Calculated properties

interstitial H in amorphous In-Ga oxide (In:Ga = 2:1), 180-atom sample no. 3 | DD-PBE0 + transition-state theory with r2SCAN prefactors (remark: a learned potential made the glass; the activation energy is too high, to judge by measurements) | activation energy Ea for diffusion of the defect with charge +1 between 100 and 400 °C 1.28 eV | log10 of the diffusion prefactor in cm²/s (charge +1, 100 to 400 °C) -1.4
monoclinic hafnium oxide in P2_1/c, Ta–Zr defect pair (Ta_{Hf}–Zr_{Hf}), charge 0, spin 1/2, about C1 symmetry, nucleus: Hf with 7 O at 2.04 to 2.25 Å, 3.44 Å from the atom with the most spin | DD-PBE0 on HSE06 geometries (remark: hardly checked against measurements for such a metal; the isotropic part lacks core polarization) | A_iso(¹⁷⁷Hf) 7.12 MHz | ¹⁷⁷Hf anisotropic hyperfine parameter b (A∥ = a + 2b) 0.27 MHz